At the DFT-PBEsol level, a (10-10)-oriented surface of hexagonal NbTi$_2$C$_2$N (P6$_3$/mmc) shows a surface energy σ of 2.40 J/m².
At the DFT-PBEsol level, the (10-10) surface of TiNiSb2 (P-3m1) (no spin) shows a surface energy σ of 1.19 J/m².
At the DFT-r2SCAN level, a (100)-oriented surface of triclinic Ga$_3$Si$_6$P$_3$N$_{16}$ (P1) (remark: may be polar) shows a surface energy σ of 2.48 J/m².
At the DFT-r2SCAN level, a (130)-oriented surface of orthorhombic PbBaSi$_2$O$_6$ (Cmcm) shows a surface energy σ of 0.83 J/m².
At the r2SCAN+U level, a (100)-oriented surface of orthorhombic bismuth copper oxide BiCuO$_2$ (Pbca) shows a surface energy σ of 0.09 J/m².
According to DFT-r2SCAN, a (120)-oriented surface of tetragonal PON (P4$_1$) has a surface energy σ of 1.45 J/m².
According to DFT-PBEsol, the (221) surface of TiNbRu2 (Fm-3m) has a surface energy σ of 2.62 J/m².
At the DFT-PBEsol level, a (21-31)-oriented surface of rhombohedral lanthanum gallium oxide La$_3$GaO$_6$ (R-3) shows a surface energy σ of 0.74 J/m².
At the DFT-r2SCAN level, a (211)-oriented surface of cubic cesium zinc thallium germanide Cs$_6$ZnTl$_6$Ge$_6$ (Pa-3) (remark: perhaps lowered by a distortion) shows a surface energy σ of 0.20 J/m².
At the DFT-r2SCAN level, a (201)-oriented surface of tetragonal Fe-In compound FeIn (P4/mmm) shows a surface energy σ of 0.71 J/m².
According to DFT-r2SCAN, a (331)-oriented surface of cubic Y-Ni-Ir compound Y$_2$NiIr (Fm-3m) (spin-unpolarized) has a surface energy σ of 1.35 J/m².
At the DFT-r2SCAN level, the (01-11) surface of ScCuZnAsP (P3m1) shows a surface energy σ of 0.61 J/m².
At the r2SCAN+rVV10 level, the (0001) surface of Mo2Te3Se (P63/mmc) shows a surface energy σ of 0.19 J/m².
According to r2SCAN+rVV10, a (110)-oriented surface of tetragonal cadmium indium tin phosphide CdIn$_2$SnP$_4$ (I-4) (remark: may be polar) has a surface energy σ of 0.88 J/m².
At the r2SCAN+rVV10 level, a (001)-oriented surface of orthorhombic thulium sulfide Tm$_3$S$_4$ (Pmmm) (different surface termination) shows a surface energy σ of 0.83 J/m².
At the DFT-r2SCAN level, a (001)-oriented surface of monoclinic manganese beryllium boride MnBeB$_3$ (P2$_1$/m) (spin-unpolarized) shows a surface energy σ of 2.35 J/m².
At the DFT-r2SCAN level, a (10-11)-oriented surface of C40 VSi$_2$ shows a surface energy σ of 2.14 J/m².
At the r2SCAN+rVV10 level, a (011)-oriented surface of orthorhombic cesium yttrium silver telluride CsYAgTe$_3$ (Cmcm) shows a surface energy σ of 0.42 J/m².
According to DFT-r2SCAN, a (105)-oriented surface of tetragonal Zr-Cu compound Zr$_5$Cu$_4$ (I4/mmm) has a surface energy σ of 1.91 J/m².
At the DFT-r2SCAN level, a (100)-oriented surface of orthorhombic iridium platinum beryllium silicide Ir$_2$Pt$_6$BeSi$_3$ (Cmmm) shows a surface energy σ of 2.10 J/m².
At the DFT-r2SCAN level, a (0001)-oriented surface of trigonal sodium strontium tantalum oxide NaSr$_2$Ta$_3$O$_9$ (P-3c1) shows a surface energy σ of 1.43 J/m².
At the DFT-r2SCAN level, a (100)-oriented surface of tetragonal zirconium carbide Zr$_2$C (P4$_2$/mnm) shows a surface energy σ of 1.93 J/m².
According to DFT-r2SCAN, the (101) surface of Zn2SnAs2Se (I-4m2) has a surface energy σ of 0.65 J/m².
According to DFT-r2SCAN, the (01-12) surface of W5B4C3 (R3m) has a surface energy σ of 3.30 J/m².